Computed values

Compound	Symmetry	System	Method	Remark	Result
Fe8 Ni1	No. 139	-	PBEsol	without LO-TO splitting	ω_max(Γ) 309 cm-1
Cu3 O6 Ru1	No. 148	point defect Ir(Ru) (site 1 of 2), 1 in 4	PBEsol	doubtful	substitution energy 0.72 eV
In3 Mg1 Pd3	No. 166	point defect Ag(In), 1 in 12	r2SCAN	-	D(E) averaged from about 0.4 eV below to about 0.4 eV above EF 0.369 states/eV per atom
Pd3 Rh2	-	(0001) thin film, about 11 Å thick ({111} on the underlying cubic axes), with Co for the outermost Rh	LDA	-	D(E) averaged from about 0.2 eV below to about 0.2 eV above EF 1.299 states/eV per atom; spin polarization near the Fermi level -63.20 %; maximum atom-resolved spin moment 1.967 Bohr magnetons
Al1 Ga1 N4 Zn3	No. 9	point defect Vac(N)⁰ (site 1 of 4), 36-atom cell	LDA	doubtful	net spin magnetic moment per cell 0.220 Bohr magnetons; maximum atom-resolved spin moment 0.038 Bohr magnetons
Ra2TeH2	-	(101) film, about 8 Å thick (on the ordered crystal's own axes), with I for the outermost H	PBEsol	-	conduction band minimum below the vacuum level 2.03 eV
Ca5 Ge1 Zn4	No. 123	(110) surface plane, 7.6 Å film	HSE06	doubtful: it includes the strain energy of another functional's geometry	surface energy σ 0.70 J m⁻²
B1 Co6 Sn2	No. 225	(111) surface plane, 12.9 Å film	r²SCAN+rVV10	-	vacuum work function 4.41 eV
Ca1 N6 Zr5	No. 12	(010) surface plane, 9.7 Å film	r²SCAN+SOC	doubtful	D(E) averaged from about 0.2 eV below to about 0.2 eV above EF 0.331 states/eV per atom
MgNi2In4	R-3m	-	HSE06	-	D(E) averaged from about 0.4 eV below to about 0.4 eV above EF 0.381 states/eV per atom
γ-GaSe	R3m	Rh substituting for Ga (site 1 of 2), 1 in 14	r²SCAN+D3(BJ)	-	net spin magnetic moment per cell 2 Bohr magnetons; maximum atom-resolved spin moment 1.060 Bohr magnetons
Hf3 S2 Se1 Te3	-	point defect Vac(S)⁰ in a sheet, 36-atom cell	LDA	doubtful	calculated maximum gap around the Fermi energy 0.256 eV
H6 K2 Li1 Rh1	No. 225	-	HSE06	-	calculated band-gap energy 4.00 eV
Fe4 Zn3	No. 139	(101) surface plane, 8.6 Å film	BEEF-vdW	doubtful: it includes the strain energy of another functional's geometry	surface energy σ 1.74 J m⁻²
Al2 La1 Y1	No. 123	point defect Ge(Al), 1 in 16	HISS	-	D(E) averaged from about 0.4 eV below to about 0.4 eV above EF 0.349 states/eV per atom
Mg6PtGa2	P-62m	(10-10) surface, 20.1 Å film	PBEsol	-	surface energy σ 0.91 J m⁻²
silver(I) selenate	No. 70	(001) surface plane, 15.7 Å film	rMS-RPBEl	doubtful: it includes the strain energy of another functional's geometry	surface energy σ 0.15 J m⁻²
Cl4 F1 Ti1 Tl2	No. 123	-	PBEsol+U	-	maximum atom-resolved spin moment 0.913 Bohr magnetons
strontium tin oxide	No. 20	point defect Vac(Sr)⁰ (5-fold site), 40-atom cell	r2SCAN	-	net spin magnetic moment per cell 2 Bohr magnetons; maximum atom-resolved spin moment 0.536 Bohr magnetons
Al1 Ca1 Pt1	-	(10-10) thin film, about 12 Å thick (on the ordered crystal's own axes), with Sr for the outermost Ca	PBEsol	-	average nearest-neighbour interatomic distance 2.689 Å; thickness d from the bottommost to the topmost atom 11.35 Å; nearest-neighbor distance between a substituted site and the rest of the film 3.035 Å
Ca4 Ir1 O6	No. 167	point defect Al(Ir), 1 in 4	r²SCANh	doubtful: the cell isn't fully relaxed	calculated maximum gap around the Fermi energy 2.976 eV; calculated ε(lowest unoccupied) − ε(highest occupied) 0.170 eV; net spin magnetic moment per cell 4 Bohr magnetons; maximum atom-resolved spin moment 0.864 Bohr magnetons
Cr2 S1 Te5 Ti1	No. 8	-	rVV10	-	ρ 5.838 g/cm^3; average nearest-neighbour interatomic distance 2.602 Å; lattice constant a 14.41 Å; lattice parameter b 3.757 Å; unit-cell parameter c 9.011 Å; ∠(a, c) of the conventional cell 106.5 degrees
Ag7 Cu2	No. 12	point defect Vac(Ag)⁰ (site 3 of 4), 36-atom cell, Cu-rich	optB88-vdW	doubtful: it includes the strain energy of another functional's geometry	formation enthalpy 0.95 eV
Ni3Al	P63/mmc	neutral Al vacancy, 24-atom cell	HSE12	-	D(E) averaged from about 0.4 eV below to about 0.4 eV above EF 0.235 states/eV per atom; spin polarization near the Fermi level -0.48 %; net spin magnetic moment per cell 12.72 Bohr magnetons; maximum atom-resolved spin moment 0.915 Bohr magnetons